First-principles data

We ran RPA+ on HSE06's orbitals on migration of the Fe interstitial in hexagonal La2O3 (+1 charge state, unpaired electrons: 3) (remark: this method missed its lab check) and found that its barrier height for (0 0 1) in-plane migration is 1.01 eV.
When the (11-20) surface of CdInAsS (space group R3m) (ending in CdInAsS over CdInAsS, from the bulk band edges) is calculated with HSE06 hybrid DFT, the CBM depth below vacuum is 4.55 eV.
We ran r²SCAN with HSE06 band edges on the O vacancy (V_{O}) in kyanite (Al2SiO5) (2i position, fractional coordinates 0.44, 0.72, 0.94) (remark: further charges may be stable) and found that its emission FWHM at 300 K for electron capture in charge state +1 is 0.93 eV.
We ran r²SCAN with HSE06 band edges on O on As's site in BaMg5As4 (space group P-3m1) (site 2d at 1/3 2/3 0.39, in the growth that favours it most) and found that its formation energy in the +1 charge state with the Fermi level at the valence band maximum is 0.65 eV, its formation energy in the 0 charge state with the Fermi level at the valence band maximum is 2.02 eV and its formation energy in the -1 charge state with the Fermi level at the valence band maximum is 3.74 eV.
When the (100) face of TaRu3 (space group Pm-3m) (TaRu-terminated, with 2 Ru beneath and, on the other side, terminated by 2 Ru, with TaRu beneath) is calculated with r2SCAN meta-GGA, the averaged surface energy E_surf is 3.07 J m⁻² and the isotropic part of the mean tensile surface stress is 3.8 N/m.
When the (02-21) face of CrGa (space group R-3m) (terminated by 2 Ga, with 2 Cr beneath) is calculated with r2SCAN meta-GGA, the work function is 4.11 eV.
We ran r²SCAN with HSE06 band edges on a N substitutional on S (N_{S}) in AgCu2SbS4 (space group I-42m) (in the growth environment that most promotes this defect) and found that its E_form (EF at midgap) is 3.48 eV.
When PuTe3 (space group Cmcm) is calculated with r²SCAN+rVV10, the net magnetization is 1.21 Bohr magnetons per atom.
When the (0001) face of apatite-type Ba2La3Si3O12F (terminated by a half layer of Ba, with 3 O, La3Si3O6F, 3 O, 2 Ba and 3 O beneath) is calculated with r2SCAN meta-GGA, the energy of occupied surface states above the valence band maximum is 0.18 eV and the mean in-plane tensile surface stress is 0.3 N/m.
When the (10-13) face of TbPt2Sn (space group P63/mmc) (terminated by a half layer of Sn, with TbPt2 beneath) is calculated with r2SCAN meta-GGA, the surface energy σ is 1.28 J m⁻².
When the (111) face of MnCoRhGa (space group F-43m) (Mn-terminated, with Rh beneath) is calculated with r2SCAN meta-GGA, the work function is 3.99 eV.
We ran r²SCAN+rVV10 with HSE06 band edges on interstitial H in AgCuAl2Te4 (space group I-42m) (in the growth that favours it most) and found that its formation energy in the +1 charge state with the Fermi level at the valence band maximum is 1.36 eV and its formation energy in the -1 charge state with the Fermi level at the valence band maximum is 2.22 eV.
When the (100) face of HoZn3 (space group Pnma) (terminated by a half layer of Zn, with Zn and Zn beneath and, on the other side, terminated by a half layer of Zn, with HoZn beneath) is calculated with r2SCAN meta-GGA, the averaged surface energy E_surf is 1.40 J m⁻² and the isotropic part of the mean tensile surface stress is 0.5 N/m.
We ran r²SCAN with HSE06 band edges on Fe on Sn's site in ZnIn2SnP4 (space group I-42m) (in the growth that favours it most) and found that its formation energy in the +2 charge state with the Fermi level at the valence band maximum is 2.43 eV, its formation energy in the +1 charge state with the Fermi level at the valence band maximum is 2.10 eV, its formation energy in the 0 charge state with the Fermi level at the valence band maximum is 2.08 eV, its formation energy in the -1 charge state with the Fermi level at the valence band maximum is 2.36 eV, its formation energy in the -2 charge state with the Fermi level at the valence band maximum is 3.76 eV and its formation energy in the -3 charge state with the Fermi level at the valence band maximum is 6.10 eV.
We ran r²SCAN with HSE06 band edges on H in an interstitial position (H_{i}) in double perovskite Sr2ZnWO6 (space group P21/c) (remark: The perfect crystal gains by a distortion that a defect or a carrier set off in another calculation, so it is probably unstable at 0 K, and these numbers are for the undistorted form) and found that its PL FWHM (300 K, hole capture, initial charge 0) is 0.67 eV.
When the (10-2) face of Magnéli phase V5O9 (terminated by 2 O, with 2 O and O beneath and, on the other side, terminated by 2 O, with O, 2 O and O beneath) is calculated with r2SCAN meta-GGA, the averaged surface energy E_surf is 1.02 J m⁻² and the isotropic part of the mean tensile surface stress is 1.5 N/m.
When Te vacancy in Ag2HgGeTe2S2 (space group C2) is calculated with r²SCAN+rVV10 with HSE06 band edges, the (2+/0) CTL above the VBM is 0.28 eV and the (2+/0) CTL below the CBM is 0.58 eV.
When the (131) face of FeSbO4 (space group Cmmm) (O-terminated, with O and FeSb beneath) is calculated with r²SCAN+U, the surface energy σ is 1.40 J m⁻².
When BiPaS4 (space group C2/m) is calculated with r²SCAN+rVV10, the ionization potential of the 2D sheet is 6.83 eV, the monolayer electron affinity is 5.01 eV, the layer thickness between outermost atomic planes is 2.88 Å, the lattice strain on going from bulk to free-standing monolayer is 0.0 %, the centre-to-centre layer separation in the crystal is 5.80 Å and the distance of closest approach between atoms of different layers is 3.66 Å.
We ran r²SCAN with HSE06 band edges on an Al substitutional on Ge (Al_{Ge}) in orthorhombic BaGe2 (4c site at fractional coordinates (0.42, 0.25, 0.59), growth optimized for forming this defect) and found that its formation energy in the 0 charge state with the Fermi level at the valence band maximum is 1.16 eV and its formation energy in the -1 charge state with the Fermi level at the valence band maximum is 1.38 eV.
When the dilute limit of Bi doping in Ti2AlN (space group P63/mmc) is calculated with r2SCAN meta-GGA (remark: it replaces Al; with a chemical potential of -0.78 eV for the replaced atom), the enthalpy of dissolution of the solute from its elemental form is 0.21 eV.
We ran r²SCAN with HSE06 band edges on a Co substitutional on Zr (Co_{Zr}) in Ba7Zr(BO3)6 (space group R-3) and found that its ZPL energy for electron capture by the -1 charge state is 3.23 eV, its lattice reorganization energy λ (e⁻ capture, initial q = -1) is 1.02 eV, its average phonon energy ⟨ħω⟩ for electron trapping at a defect of charge -1 is 84 meV, its Huang–Rhys factor (lower bound) for electron capture in the -1 charge state is 12.2, its classical barrier for nonradiative electron capture in the -1 charge state is 1.20 eV and its emission peak energy for radiative electron capture in charge state -1 is 2.21 eV.
We ran r²SCAN with HSE06 band edges on a Mg substitutional on Sc (Mg_{Sc}) in delafossite AgScO2 (space group R-3m) and found that its acceptor ionization energy (0/−) is 0.07 eV and its (0/−) CTL below the CBM is 3.44 eV.
When the (010) face of SeS (space group Fddd) (S-terminated, with 2 Se beneath) is calculated with r²SCAN+rVV10, the outward relaxation of surface S atoms relative to the slab center is -0.03 Å.